Simulation summary

At the r²SCAN+U level, copper iron fluoride (Cu2FeF6) (P1) shows an energy of formation of -2.04 eV per atom.
At the r²SCAN+U level, copper nickel hafnium oxide (CuNiHfO4) (Pc) shows an energy of formation of -2.20 eV per atom.
At the r2SCAN meta-GGA level, zinc iron nitride (Zn9Fe3N8) (P-1) shows an energy of formation of 0.04 eV per atom.
According to r2SCAN meta-GGA, ordered Cd0.2Zn0.8Te (P21) has an energy of formation of -0.56 eV per atom.
At the r2SCAN meta-GGA level, Ca2FN (R-3m) shows an energy of formation of -2.26 eV per atom.
At the vdW-DF-cx level, copper niobium oxide (CuNbO3) (C2/m) shows an energy of formation of -2.01 eV per atom.
According to r²SCAN+rVV10, bismuth indium telluride (BiInTe2) (R-3m) has an energy of formation of -0.29 eV per atom.
At the r2SCAN meta-GGA level, barium zirconium tin oxide (BaZrSnO5) (Amm2) shows an energy of formation of -2.83 eV per atom.
According to r²SCAN+rVV10, intermetallic Ba2SrPb2Sn4 (C2/m) has an energy of formation of -0.66 eV per atom.
According to r2SCAN meta-GGA, iridium silicide (Ir4Si3) (R-3m) has an energy of formation of -0.66 eV per atom.
According to r²SCAN+rVV10, intermetallic SrHgSn (P3m1) has an energy of formation of -0.60 eV per atom.
According to r2SCAN meta-GGA, intermetallic LiLa2In3 (Fmmm) has an energy of formation of -0.60 eV per atom.
According to r²SCAN+rVV10, titanium telluride (Ti4Te5) (C2/m) has an energy of formation of -0.85 eV per atom.
At the HSE06 hybrid DFT level, Na3LaOs2Si2O12 (Pn-3) shows an energy of formation of -1.99 eV per atom.
According to r²SCAN+rVV10, ScHf(CN2)2N (C2) has an energy of formation of -1.03 eV per atom.
According to r2SCAN meta-GGA, intermetallic Ca4Y2Mn3Al9 (P-3m1) has an energy of formation of -0.37 eV per atom.